{"formula": "amorphous phase of In-Ga-Zn-O with 1:3:2 cation stoichiometry", "case": "O atom (neighbours Zn at 1.89 Å (which has 4 O), In at 2.03 Å (6 O), In at 2.18 Å (5 O)), defect-free, quenched sample 1, 1 eV broadening, energy scale calibrated to ZnO's measured peak", "xc": "LAK with a full core hole on r²SCAN geometries", "remark": "not checked against measurements; a learned potential made the glass", "O K-edge XAS peak cross-section (1st of 3 peaks) [Mb]": 0.85, "σ_abs at O K-edge peak 2 of 3 [Mb]": 0.77, "O K-edge NEXAFS cross section at the 3rd of 3 maxima [Mb]": 0.74}
{"formula": "amorphous InGaZnO4", "case": "O atom (neighbours Zn at 1.89 Å (which has 4 O), In at 2.14 Å (6 O), Zn at 2.20 Å (5 O), In at 2.21 Å (6 O)), defect-free, quenched sample 3, 1 eV broadening, energy scale calibrated to ZnO's measured peak", "xc": "r²SCAN with half a core hole", "remark": "not checked against measurements; a learned potential made the glass", "O K-edge XAS peak cross-section (1st of 4 peaks) [Mb]": 0.86, "σ_abs at O K-edge peak 2 of 4 [Mb]": 0.94, "O K-edge NEXAFS cross section at the 3rd of 4 maxima [Mb]": 0.96, "maximum cross-section of the 4th of 4 peaks in the O K-edge absorption spectrum [Mb]": 0.77}
{"formula": "amorphous In-Ga-Zn oxide (In:Ga:Zn = 1:1:4)", "case": "O atom (neighbours Ga at 1.81 Å (which has 4 O), Zn at 1.94 Å (4 O), Ga at 1.98 Å (4 O); 2.94 Å from the defect) at an O vacancy (charge 0; the missing O was bonded to 1 In, 1 Ga and 2 Zn; nearest metals Ga at 1.6 Å, Zn at 1.7 Å, In at 2.4 Å, Zn at 2.6 Å and Zn at 3.3 Å), 1 eV broadening, energy scale calibrated to ZnO's measured peak", "xc": "LAK with a full core hole on r²SCAN geometries", "remark": "not checked against measurements; a learned potential made the glass", "O K-edge XAS peak cross-section (1st of 3 peaks) [Mb]": 0.72, "σ_abs at O K-edge peak 2 of 3 [Mb]": 1.04, "O K-edge NEXAFS cross section at the 3rd of 3 maxima [Mb]": 0.38}
{"formula": "amorphous phase of In-Ga-Zn-O with 5:1:3 cation stoichiometry", "case": "O atom (neighbours Ga at 1.86 Å (which has 4 O), Zn at 1.90 Å (4 O), Zn at 1.94 Å (4 O)), defect-free, quenched sample 2, 1 eV broadening, energy scale calibrated to ZnO's measured peak", "xc": "r²SCAN with a full core hole", "remark": "not checked against measurements; a learned potential made the glass", "O K-edge XAS peak cross-section (1st of 3 peaks) [Mb]": 1.05, "σ_abs at O K-edge peak 2 of 3 [Mb]": 0.97, "O K-edge NEXAFS cross section at the 3rd of 3 maxima [Mb]": 0.41}
{"formula": "amorphous In-Zn-O with In:Zn = 1:1", "case": "O atom (neighbours Zn at 2.02 Å (which has 3 O), Zn at 2.03 Å (5 O), In at 2.06 Å (5 O), In at 2.15 Å (5 O); 2.67 Å from the defect) at an O vacancy (charge 0; the missing O was bonded to 3 In and 1 Zn; nearest metals Zn at 1.8 Å, In at 2.0 Å, In at 2.5 Å, In at 2.7 Å and Zn at 2.8 Å), 1 eV broadening, energy scale calibrated to ZnO's measured peak", "xc": "r²SCAN with half a core hole", "remark": "not checked against measurements; a learned potential made the glass", "O K-edge XAS peak cross-section (1st of 5 peaks) [Mb]": 0.78, "σ_abs at O K-edge peak 2 of 5 [Mb]": 0.88, "O K-edge NEXAFS cross section at the 3rd of 5 maxima [Mb]": 1.08, "maximum cross-section of the 4th of 5 peaks in the O K-edge absorption spectrum [Mb]": 0.51, "maximum cross-section of the 5th of 5 peaks in the O K-edge absorption spectrum [Mb]": 0.42}
{"formula": "amorphous phase of In-Ga-Zn-O with 1:2:1 cation stoichiometry", "case": "O atom (neighbours Ga at 1.83 Å (which has 4 O), Zn at 1.95 Å (4 O), In at 2.21 Å (6 O), Zn at 2.26 Å (4 O); 2.95 Å from the defect) at an O vacancy (charge 0; the missing O was bonded to 1 In, 1 Ga and 1 Zn; nearest metals Ga at 1.6 Å, Zn at 1.8 Å, In at 2.0 Å, Zn at 3.4 Å and Ga at 3.5 Å), 1 eV broadening, energy scale calibrated to ZnO's measured peak", "xc": "LAK with a full core hole on r²SCAN geometries", "remark": "not checked against measurements; a learned potential made the glass", "O K-edge XAS peak cross-section (1st of 4 peaks) [Mb]": 0.86, "σ_abs at O K-edge peak 2 of 4 [Mb]": 0.76, "O K-edge NEXAFS cross section at the 3rd of 4 maxima [Mb]": 0.80, "maximum cross-section of the 4th of 4 peaks in the O K-edge absorption spectrum [Mb]": 0.88}
{"formula": "amorphous phase of In-Ga-Zn-O with 4:2:3 cation stoichiometry", "case": "O atom (of a hydroxyl; neighbours Zn at 2.00 Å (which has 4 O), In at 2.13 Å (6 O), In at 2.22 Å (6 O); H at 1.026 Å; 1.03 Å from the defect) at interstitial H (charge +1; as a hydroxyl; nearest metals Zn at 2.2 Å, Zn at 2.6 Å, In at 2.6 Å, In at 2.7 Å and In at 2.8 Å), 1 eV broadening, energy scale calibrated to ZnO's measured peak", "xc": "r²SCAN with half a core hole", "remark": "not checked against measurements; a learned potential made the glass", "O K-edge XAS peak cross-section (1st of 2 peaks) [Mb]": 0.75, "σ_abs at O K-edge peak 2 of 2 [Mb]": 1.39}
{"formula": "amorphous phase of In-Ga-Zn-O with 3:1:1 cation stoichiometry", "case": "O atom (neighbours Ga at 1.86 Å (which has 4 O), In at 2.09 Å (5 O), In at 2.17 Å (6 O), In at 2.60 Å (6 O)), defect-free, quenched sample 3, 1 eV broadening, energy scale calibrated to ZnO's measured peak", "xc": "r²SCAN with a full core hole", "remark": "not checked against measurements; a learned potential made the glass", "O K-edge XAS peak cross-section (1st of 3 peaks) [Mb]": 0.80, "σ_abs at O K-edge peak 2 of 3 [Mb]": 1.01, "O K-edge NEXAFS cross section at the 3rd of 3 maxima [Mb]": 0.34}
{"formula": "amorphous In-Ga-O with In:Ga = 3:1", "case": "O atom (neighbours In at 2.18 Å (which has 5 O), In at 2.26 Å (6 O), In at 2.27 Å (5 O), In at 2.31 Å (6 O)), defect-free, quenched sample 2, 1 eV broadening, energy scale calibrated to ZnO's measured peak", "xc": "LAK with a full core hole on r²SCAN geometries", "remark": "not checked against measurements; a learned potential made the glass", "O K-edge XAS peak cross-section (1st of 4 peaks) [Mb]": 0.97, "σ_abs at O K-edge peak 2 of 4 [Mb]": 0.89, "O K-edge NEXAFS cross section at the 3rd of 4 maxima [Mb]": 0.37, "maximum cross-section of the 4th of 4 peaks in the O K-edge absorption spectrum [Mb]": 0.39}
{"formula": "amorphous phase of In-Ga-Zn-O with 2:1:2 cation stoichiometry", "case": "O atom (neighbours Zn at 1.95 Å (which has 5 O), Zn at 2.10 Å (5 O), Zn at 2.11 Å (5 O), In at 2.22 Å (6 O)), defect-free, quenched sample 3, 1 eV broadening, energy scale calibrated to ZnO's measured peak", "xc": "r²SCAN with half a core hole", "remark": "not checked against measurements; a learned potential made the glass", "O K-edge XAS peak cross-section (1st of 4 peaks) [Mb]": 1.39, "σ_abs at O K-edge peak 2 of 4 [Mb]": 0.79, "O K-edge NEXAFS cross section at the 3rd of 4 maxima [Mb]": 0.74, "maximum cross-section of the 4th of 4 peaks in the O K-edge absorption spectrum [Mb]": 0.55}
{"formula": "amorphous phase of In-Ga-Zn-O with 4:1:1 cation stoichiometry", "case": "O atom (neighbours Ga at 1.81 Å (which has 4 O), Ga at 1.87 Å (4 O), Zn at 1.95 Å (4 O)), defect-free, quenched sample 2, 1 eV broadening, energy scale calibrated to ZnO's measured peak", "xc": "LAK with a full core hole on r²SCAN geometries", "remark": "not checked against measurements; a learned potential made the glass", "maximum cross section σ_max of the sole O K-edge absorption peak [Mb]": 1.38}
{"formula": "amorphous phase of In-Ga-Zn-O with 10:1:1 cation stoichiometry", "case": "O atom (neighbours Ga at 1.89 Å (which has 4 O), Zn at 2.17 Å (4 O), In at 2.18 Å (5 O), In at 2.32 Å (5 O); 2.42 Å from the defect) at an O vacancy (charge +2; the missing O was bonded to 2 In, 1 Ga and 1 Zn; nearest metals Zn at 1.9 Å, In at 2.3 Å, In at 2.5 Å, Ga at 2.5 Å and Ga at 3.6 Å), 1 eV broadening, energy scale calibrated to ZnO's measured peak", "xc": "LAK with a full core hole on r²SCAN geometries", "remark": "not checked against measurements; a learned potential made the glass", "O K-edge XAS peak cross-section (1st of 3 peaks) [Mb]": 1.00, "σ_abs at O K-edge peak 2 of 3 [Mb]": 0.92, "O K-edge NEXAFS cross section at the 3rd of 3 maxima [Mb]": 0.52}
{"formula": "amorphous In-Zn-O with In:Zn = 1:3", "case": "O atom (neighbours Zn at 1.90 Å (which has 4 O), Zn at 1.98 Å (4 O), In at 2.13 Å (5 O), In at 2.57 Å (6 O)), defect-free, quenched sample 3, 1 eV broadening, energy scale calibrated to ZnO's measured peak", "xc": "LAK with a full core hole on r²SCAN geometries", "remark": "not checked against measurements; a learned potential made the glass", "O K-edge XAS peak cross-section (1st of 2 peaks) [Mb]": 1.04, "σ_abs at O K-edge peak 2 of 2 [Mb]": 0.48}
{"formula": "amorphous phase of In-Ga-Zn-O with 2:1:1 cation stoichiometry", "case": "O atom (neighbours Ga at 1.94 Å (which has 5 O), Zn at 2.00 Å (5 O), In at 2.10 Å (5 O)), defect-free, quenched sample 1, 1 eV broadening, energy scale calibrated to ZnO's measured peak", "xc": "LAK with a full core hole on r²SCAN geometries", "remark": "not checked against measurements; a learned potential made the glass", "O K-edge XAS peak cross-section (1st of 3 peaks) [Mb]": 1.02, "σ_abs at O K-edge peak 2 of 3 [Mb]": 0.71, "O K-edge NEXAFS cross section at the 3rd of 3 maxima [Mb]": 0.34}